DFT results

According to GGA-PBEsol, stannic oxide (SnO₂) in Fd3̄m has a formation energy of -1.56 eV per atom. Experiment gives SnO2 (tetragonal, P42/mnm) a formation enthalpy of -581 kJ/mol (293 K).
At the r2SCAN+rVV10 level, Sb substituting for Sn (site 3 of 3) in Sn5Te7 in P-3m1 (20% Sb) shows a lattice constant a of 4.311 Å, a lattice constant c of 23.77 Å, a mean distance from the doped site to its 6 nearest neighbours of 3.084 Å and a change in volume per atom of 0.408 %.
According to PBEsol+DMFT, Cr1 Cs2 I6 In1 in Fm3̄m (remark: not the ground state) has a largest lasting moment of a d shell in the paramagnet of 3.612 μB and a largest instantaneous moment of a d shell of 3.778 μB.
According to r²SCAN, a neutral bismuth-site vacancy in Au1 Bi2 Ni1 in P3̄m1 (pure-element reservoirs, 36-atom supercell) (remark: doubtful) has a formation energy of 1.39 eV.
At the GGA-PBEsol level, a neutral vanadium-site vacancy in Ga2 Nb1 V2 in C2/m (pure-element reservoirs, 30-atom supercell) shows a formation energy of 2.46 eV.
According to r²SCAN, As5 Ga1 In4(100) in I4̄ (9.5 Å thick film) has a mean distance to the nearest neighbour of 2.616 Å, a distance between the film's outermost nuclei of 8.226 Å and a shortest distance between two atoms of 2.492 Å.
At the GGA-PBEsol level, La5 Pt1 Zn4(101) in P4/mmm (14.5 Å thick film) shows a work function of 3.10 eV.
According to r2SCAN+D3(BJ), selenium-site tellurium (site 2 of 2) in Al2 Cu2 S1 Se3 in C2 (1 of 18 replaced) has a theoretical widest gap near the Fermi level of 1.637 eV and a theoretical gap between filled and empty levels of 1.637 eV.